With rev-vdW-DF2, we obtain for Ag on the Pt site (site 3 of 4) in ordered PtGe0.25Si0.75 (Pm, No. 6) (on 1 of 16 sublattice sites) (remark: doubtful: it includes the strain energy of another functional's geometry) a substitution energy E_sub of 1.84 eV.
Calculations on Hf on the Bi site in Li2NbBiO6 (R3, No. 146) (on 1 of 4 sublattice sites) with PBEsol yield a substitution energy E_sub of -6.71 eV.